Computed values

The removal of one surface atom as PBr3(g) on initially bare InP(110), after adsorbing 6.1 HBr per nm² (1.47 nm² cell) was studied in rev-vdW-DF2//r2SCAN+rVV10 (remark: not checked against measurements; a rebuilt layer, which a real surface needn't reach; an upper bound), where its minimum removal energy over the sites sampled, any ligands coming from the surface equals 3.77 eV.

Randomly located hydrogen interstitial defects (H_i) in rhodium metal (Rh) (Fm$\bar{3}$m, no. 225) (5.8 per 100 lattice sites) was studied in r2SCAN on PBEsol geometries, where its rough proportion of the projected density of states (PDOS) at the Fermi energy due to rhodium equals 100 % and its rough proportion of the projected density of states (PDOS) at the Fermi energy due to hydrogen equals 0.0 %.

Pd$_5$CdSe (P4/mmm, no. 123) (r2SCAN structure) was studied in PBEsol + Boltzmann transport with a constant mean free path (remark: the same calculation in r2SCAN missed its lab check; a component's sign depends on the scattering that is assumed), where its 295 K ordinary Hall coeff. (low field, B along a, − for electrons, + for holes) equals 3.88 ×10⁻¹⁰ m³/C, its low-field ordinary Hall coefficient R$_H$ at 295 K for B ∥ c equals -3.84 ×10⁻¹⁰ m³/C and its orientation-averaged normal Hall coefficient at 295 K (low field, negative for n-type conduction) equals 1.31 ×10⁻¹⁰ m³/C.

An O atom (bonded to 1 In and 2 Zn at 1.90 to 2.11 Å) in a-In–Ga–Zn–O with cation ratio In:Ga:Zn = 3:1:1 (defect-free, quenched sample 3) was studied in HSE06 on r2SCAN geometries (remark: such values missed their lab check; a learned potential made the glass), where its ¹⁷O quadrupole coupling constant (C_Q) equals 3.36 MHz.

Substitutional Be on the Al site in alpha-aluminum oxide (R$\bar{3}$c, no. 167) (charge -1, Be relaxed off the site, no free-carrier scattering, 1e20 defects/cm³) was studied in r2SCAN + T-matrix and Boltzmann transport (remark: this method missed its lab check on dopants that give free carriers), where its mean phonon-defect scattering rate at 2 THz (mass perturbation only) equals 0.030 ns⁻¹, its mean phonon-defect scattering rate at 3 THz (mass perturbation only) equals 0.15 ns⁻¹, its mean phonon-defect scattering rate at 4 THz (mass perturbation only) equals 0.49 ns⁻¹, its mean phonon-defect scattering rate at 6 THz (mass perturbation only) equals 2.8 ns⁻¹, its mean phonon-defect scattering rate at 8 THz (mass perturbation only) equals 12 ns⁻¹ and its mean phonon-defect scattering rate at 12 THz (mass perturbation only) equals 20 ns⁻¹.

Within HSE06-D3(BJ)//r2SCAN+rVV10, the reaction H* + H* → H2(g) (recombinative desorption) at an atom of a step's edge and a top atom bonded to it (Si-H and C-H) on H-terminated 4H-SiC(000$\bar{1}$) with bilayer steps (2.62 nm² cell) (remark: r2SCAN+rVV10 missed its lab check on barriers) is found to have a barrier height of 3.45 eV and a barrier for the back reaction of the adsorbed products of 0.53 eV.

The reaction [C2H3O2]* + RuCp2 → C5H5* + [C2H3O2]Ru(C5H5) (RuCp2 = bis(cyclopentadienyl)ruthenium) at a full inhibitor layer of acetic acid (bound by AcOH + OH* → C2H3O2* + H2O; 3.4 per nm²) on amorphous SiO$_2$ with 4.1 OH per 100 Å² of surface (1.45 nm² cell) was studied in ωB97M-V//r2SCAN+rVV10 (remark: not checked against measurements; one patch of a glass that a learned potential made; the slab has a lower form), where its energy of the adsorbed products relative to the separated reactants equals 1.34 eV.

Within rev-vdW-DF2//r2SCAN+rVV10, the etch step *YF2 + HCl(g) → *YF2-Cl + H (on 1 O) (HCl splitting its H-Cl bond) on fluorine-modified bixbyite Y$_2$O$_3$(111) with bridging fluorine at an areal density of 3.1 atoms/nm² (1.94 nm² cell) (remark: not checked against measurements) is found to have an initial-state adsorption energy E$_{ad}$ (negative for binding) of -0.36 eV and a ΔE$_{rxn}$ from isolated reactants to product of -1.56 eV.

3-hexyne adsorbed on bare Cu2O(111) (coverage 0.81 per nm², intact) was studied in HSE06-D3//r2SCAN+rVV10 (remark: the surface is metastable, as it has a lower form; a bond of the surface opens), where its binding energy to the surface (negative if bound) equals -2.01 eV.

Within transition-state theory on rev-vdW-DF2//r2SCAN+rVV10, the reaction Hf(NMe2)4 → C8H23HfN4* + H* (by C-H scission; Hf(NMe2)4 = tetrakis(dimethylamido)hafnium) at a full inhibitor layer of isopropanol (bound by iPrOH → C3H7O* + ½ H2; 4.0 per nm²) on clean W(110) surface (1.48 nm² cell, gas at 10 Pa) (remark: not checked against measurements; assumes that the H is carried off; other bonds change too; with estimated vibrations) is found to have a log10 of the net rate per site in s⁻¹ at 150 °C, ignoring competing reactions of -17.2, a log10 of the net rate per site in s⁻¹ at 250 °C, ignoring competing reactions of -15.3 and a log10 of the net rate per site in s⁻¹ at 350 °C, ignoring competing reactions of -13.9.

Cleavage along a (111) plane decorated with H interstitials in germanium (Ge) (Fd$\bar{3}$m, no. 227) (7.16 H per nm² or 1 per primitive cell of the plane, neutral cell, cut between atomic planes 2.46 Å apart) was studied in r2SCAN+rVV10 on r2SCAN geometries (remark: not checked against measurements; the guests' form in the crystal is probably only metastable), where its change in relaxed ideal work of fracture per H atom (energy at the new surface minus that in the bulk, negative if embrittling) equals -2.03 eV, its change in relaxed work of separation ΔW$_{sep}$/W$_{sep}$,0 relative to the pure crystal equals -86.4 % and its relaxed work of separation W$_{sep}$ (both surfaces combined) equals 0.368 J/m2.

Within HSE06 on r2SCAN geometries, a Zn atom (bonded to 4 O; 2.36 Å from the defect) at interstitial H (charge -1; as a hydroxyl; nearest metals Zn at 2.4 Å, Zn at 2.4 Å, Zn at 2.4 Å, Zn at 2.9 Å and Zn at 3.0 Å) in amorphous InGaZnO4 (remark: such values missed their lab check; a learned potential made the glass; metals trap two of the electrons, and in HSE06 such forms are almost never as stable as charge +1; includes a lasting rearrangement of the glass; the sign means little, as η is near 1) is found to have an electric quadrupole interaction constant C_Q(⁶⁷Zn) of -20.6 MHz.

Within ωB97X-D3(BJ), gaseous AlMe3(NHMe2)⁺ (doublet, cation of: (dimethylamine)trimethylaluminium) is found to have a maximum Hirshfeld α − β electron population of any one Me ligand of 0.77 and a Hirshfeld spin population on the dimethylamine ligand of 0.01.

the gas-phase reaction InCl(NH2)2 → In(NH2)2 + Cl was studied in ωB97M-V//PBE0-D3(BJ) (remark: not checked against measurements), where its bond dissociation energy at 298 K (as an enthalpy) equals 399.3 kJ/mol, its ΔG$_r$ at 298 K and 1 bar equals 360 kJ/mol, its ΔG$_r$ at 500 K and 1 bar equals 333 kJ/mol and its ΔG$_r$ at 700 K and 1 bar equals 306 kJ/mol.

An unsupported 0.76-nm-thick nanosheet with (111) faces, made of ruthenium monosilicide (RuSi) (Pm$\bar{3}$m, no. 221) (9 atomic layers, both faces Si-terminated, 300 K, current along [10-1], by projection on atomic spheres) was studied in r²SCAN, where its fraction of the ballistic conductance carried by layer 1 from the top (Si) equals 4.9 %, its fraction of the ballistic conductance carried by layer 2 from the top (Ru) equals 23.3 %, its fraction of the ballistic conductance carried by layer 3 from the top (Si) equals 4.0 %, its fraction of the ballistic conductance carried by layer 4 from the top (Ru) equals 17.2 % and its fraction of the ballistic conductance carried by layer 5 from the top (Si) equals 1.4 %.

the reaction SiCl3OCH(CH2N(CH3)2)(CH3)* → dmap* + SiCl3* on Ni-terminated δ-Ni2Si(100) (axes b < a < c) (dmap: 1-dimethylamino-2-propoxide) was studied in rev-vdW-DF2 (remark: not checked against measurements), where its reaction energy E$_{rxn}$, non-interacting separate adsorbates equals -0.79 eV.